{"compound": "BaCaIrAgN", "space_group": "Imma, no. 74", "system": "biaxially strained by -1% in the (001) plane", "method": "PBEsol", "theoretical energy band gap [eV]": 0.00}
{"compound": "BiPS2I2", "space_group": "Pm, no. 6", "method": "PET-OMat-S+D3(BJ) (machine-learned potential)", "E_form [eV/atom]": -0.40}